Li4Ag2InBi (11-20) surface (space group R3m), 9.3 Å thick film; RPBE; theoretical bandgap energy: 0.00 eV
MgSnAs2, (11-20) surface slab, around 9 Å in thickness, indices relative to the ordered structure's axes, outermost As exchanged for Bi; PBE; theoretical bandgap energy: 0.34 eV